PBEsol gives As$_2$O$_6$Te (Cmce) an electron effective mass of 0.52 m0.